First-principles data

crystal, symmetry, case, theory, remark, result
Ba1 Mg1 Se2, No. 160, -, PET-MAD-S 1.6 (machine-learned potential), -, bulk modulus B0 50 GPa
Ta2Zr2Ru, I4/mmm, on the lattice of Ta2Nb2Ru, r²SCAN, -, density of states N(E) averaged over approximately EF ± 0.2 eV 0.915 states/eV per atom
Mg1 Na2 Si1 Te4, No. 82, -, r²SCAN, doubtful: it relaxed to a cell whose proportions differ from the given one's by over 8%, formation energy -0.74 eV atom⁻¹
Y2Rh3Ge, R-3m, -, r2SCAN+SOC, -, formation energy -0.94 eV atom⁻¹
Br6 Ge2 Pb1, No. 12, -, HSE, -, calculated minimum direct band gap 3.036 eV
cupric oxide, No. 131, uniaxial strain ε = +2.4% along [001], HSE, -, calculated bandgap energy 0.00 eV
Al1 Co2 Si2, No. 164, +0.75% isotropic strain within the (10-10) plane, PET-OMat-S (machine-learned potential), without LO-TO splitting, highest phonon wavenumber at q = 0 (without LO–TO splitting) 406 cm^-1
Pb3CdS4, R-3m, -, LDA, -, formation energy -0.69 eV atom⁻¹
K2NiF4-type barium orthostannate, -, -, PET-OMat-S (machine-learned potential), -, isotropic average of the lattice thermal conductivity tensor at 300 K 4.132 W/m·K; lattice thermal conductivity (κxx + κyy + κzz)/3 at 300 K with one isotope per element 4.148 W/m·K
Cu3 Sc1, No. 139, -, r2SCAN+SOC, -, calculated bandgap energy 0.00 eV
Al2 N2 Ti3 V1, No. 156, -, r2SCAN+SOC, -, formation energy -1.19 eV atom⁻¹
calcite-type magnesium carbonate, -, P = 5 GPa, r²SCAN, -, volumetric strain -3.850 %
As4 Ga6 P1 Sb1, No. 156, -, HISS, -, calculated bandgap energy 0.74 eV
Ge1 Nb1 Rh1, No. 216, -, GGA-PBEsol, -, second-order elastic constant C44 92.65 GPa; ν_VRH 0.327; longitudinal wave velocity of the polycrystalline aggregate 5.825 km/s; shear sound speed (polycrystalline) 2.951 km/s; Debye temperature from elastic constants 381.9 K
silver gallium telluride, No. 122, -3% isotropic strain within the (110) plane, GGA-PBEsol, -, minimum optical phonon frequency ω_min at the Γ point (imaginary modes negative) 23.98 cm^-1
Ag2 Br1 H6 I1 N2, No. 6, -, HSE, -, calculated bandgap energy 3.31 eV
calcium peroxide, No. 71, "(100)-plane biaxial strain: -2.25%, cell clamped out of plane", SCAN, -, calculated minimum direct band gap 2.974 eV
K2 S3 Se1 Sn1 Th1, No. 6, -, GGA-PBEsol, -, ε(0) 25.6
Sr4 Tl1 Zn1, No. 123, -, GGA-PBEsol, -, minimum optical phonon frequency ω_min at the Γ point (imaginary modes negative) 32.51 cm^-1
Cu1 Ni2 W1, No. 123, -, GGA-PBEsol, -, bulk modulus B0 231 GPa
selenium, No. 154, -, PET-OMat-S+D3(BJ) (machine-learned potential), doubtful: it relaxed to a cell whose proportions differ from the given one's by over 8%, minimum optical phonon frequency ω_min at the Γ point (imaginary modes negative) -28.65 cm^-1
Bi1 Ge1 V1, No. 107, -, SCAN, -, volume per atom 18.9 Å³ per atom
V3Ga, Pm-3n, on the lattice of Nb3Ga, AM05, -, density of states N(E) averaged over approximately EF ± 0.2 eV 1.585 states/eV per atom; spin polarisation in the vicinity of the Fermi level -37.37 %; maximum spin magnetic moment on a single atom 0.528 Bohr magnetons
HfZr2N, C2, -, r²SCAN, -, formation energy -1.05 eV atom⁻¹